Simulation summary

MgHg<sub>2</sub>ZnTe<sub>4</sub> in #82; r²SCAN; direction-averaged hole mass m<sub>h</sub> (harmonic mean) 0.196 m_0
LuNi<sub>3</sub>Si<sub>2</sub> in #191, (0001) plane strained biaxially by +1%; GGA-PBEsol; volume 13.4 Å³/atom
CsMgBiBr<sub>6</sub> in #163; PET-MAD-S 1.6 (machine-learned potential); formation energy per atom -1.55 eV atom⁻¹
Hf<sub>4</sub>RhCu in #65; r²SCAN; formation energy per atom -0.41 eV atom⁻¹